Computed values

With HSE06 on r2SCAN+rVV10 geometries, we obtain for layered hexagonal (held flat) AlN with Y on 8.33% of the cation sites (clamped to the wurtzite phase's (0001) plane at -3% biaxial strain, one quasi-random Al44Y4N48 cell) (remark: not checked against measurements) a highest filled level relative to the wurtzite film's (aligned at the anions) of 0.41 eV and a lowest empty level relative to the wurtzite film's (aligned at the anions) of -1.340 eV.
Calculations on O_i near the a-HfO$_2$/a-InGaZn$_4$O$_7$ interface (1.0 Å into the amorphous InGaZn4O7 from interface 2, bonded to 2 O at charge +2, bonded to 2 Hf + 1 Zn at charge -2) with HISS (remark: one site in one model; a metastable level in HSE06; the glass itself may hold the carrier; the defect moves or rebonds away from this site; the same calculation in HSE06 missed its lab check) yield a transition level above valence band of amorphous InGaZn4O7 (+1/0) of 0.95 eV.
With r2SCAN with semicore states, we obtain for an In atom (bonded to 5 O at 2.10 to 2.21 Å) in amorphous In-Zn-O with In:Zn = 5:1 (defect-free, quenched sample 3) (remark: such values missed their lab check, which had only other elements; a learned potential made the glass) a quadrupole coupling C_Q of ¹¹⁵In of 172 MHz.
With ωB97X-D3(BJ), we obtain for the gas-phase reaction between Al(CH$_3$)$_2$Cl and GeH$_2$ yielding the insertion product Al(GeH$_2$CH$_3$)(CH$_3$)Cl a Al-C distance (broken bond, in the product) of 3.67 Å, a Al-C Mayer bond order (broken bond, in the product) of 0.00, a Al-Ge distance (new bond in the product) of 2.45 Å, a Al-Ge Mayer bond order (new bond in the product) of 0.94, a Ge-C distance (new bond in the product) of 1.96 Å and a Ge-C Mayer bond order (new bond in the product) of 1.08.
Calculations on an added Cd atom in cubic trimolybdenum silicide (Mo$_3$Si) (space group No. 223) (having taken the site of one Si, which it pushed off) with r²SCAN yield a Bader charge of Cd of -0.33 e, a magnetic moment of Cd of 0 μB, a relaxation volume of 27.2 Å³, a shortest Cd-Si distance of 2.52 Å and a shortest Cd-Mo distance of 2.76 Å.
Calculations on an O atom (bonded to 1 Ga and 2 Zn at 1.82 to 1.98 Å) in amorphous multicomponent oxide with In, Ga and Zn cations in a mole ratio of 5:1:6 (defect-free, quenched sample 6) with LAK on r2SCAN geometries (remark: such values missed their lab check; a learned potential made the glass) yield a quadrupole coupling C_Q of ¹⁷O of 3.73 MHz.
Calculations on interstitial H in fluorite calcium fluoride (charge +1, D2h symmetry, local vibrational mode: the highest of 3, an asymmetric F-H-F stretch) with RPBE at r2SCAN's lattice (remark: rough, as the stretch pulls hard on its neighbours) yield a harmonic wavenumber of 1717 cm-1.
With r2SCAN with semicore states, we obtain for an O atom (bonded to 3 Ga at 1.79 to 2.19 Å) in Ga$_2$O$_3$ in the amorphous state (defect-free, quenched sample 7) (remark: such values missed their lab check; a learned potential made the glass; the sign means little, as η is near 1) a quadrupole coupling C_Q of ¹⁷O of 4.31 MHz.